- GdTa7O19 [P-6c2]: r²SCAN volume dependence of the magnetic moment, ∂ln m/∂ln V 0.03, bulk modulus B 202 GPa
- Pt₅NiMg₄ [P4/mmm]: r²SCAN volume dependence of the magnetic moment, ∂ln m/∂ln V 0.80, bulk modulus B 150 GPa
- YScP [I4/mmm]: r²SCAN volume dependence of the magnetic moment, ∂ln m/∂ln V 1.66, bulk modulus B 84.8 GPa
- VTiMnS₄ [Cm]: r²SCAN volume dependence of the magnetic moment, ∂ln m/∂ln V 0.50, bulk modulus B 73.2 GPa
- Ga₃Co₂Ca₂ [C2/m]: r²SCAN volume dependence of the magnetic moment, ∂ln m/∂ln V 1.93, bulk modulus B 66.1 GPa
- TaMo2Se4S2 [R3m]: r2SCAN+rVV10 volume dependence of the magnetic moment, ∂ln m/∂ln V 1.25, bulk modulus B 39.9 GPa
- CaSr₂SbO₆ [P2₁/c]: r²SCAN volume dependence of the magnetic moment, ∂ln m/∂ln V 0.17, bulk modulus B 114 GPa
- Ru₃CoY₂ [R3̄m]: r²SCAN volume dependence of the magnetic moment, ∂ln m/∂ln V 2.35, bulk modulus B 154 GPa